Computed values

Q: What does rev-vdW-DF2 with spin-orbit coupling give for a stack of WSe2, MoSe2 and WSe2 (bottom to top) in AbA BaB AbA stacking (sites lettered from the bottom, anions in capitals, strained to a common lattice) (remark: not checked against measurements)?
A: The wavefunction weight on layer 2 from the bottom at the conduction band edge E$_{c}$ is 57 % and the wavefunction weight on layer 3 from the bottom at the conduction band edge E$_{c}$ is 21 %.

Task: estimate the rev-vdW-DF2 with spin-orbit coupling result for a stack of MoS2, WS2 and WS2 (bottom to top) in AbA BcB CbC stacking (sites lettered from the bottom, anions in capitals, strained to a common lattice) (remark: not checked against measurements).
Answer: wavefunction weight on layer 2 from the bottom at the conduction band edge E$_{c}$ 0.00 % and wavefunction weight on layer 3 from the bottom at the conduction band edge E$_{c}$ 0.00 %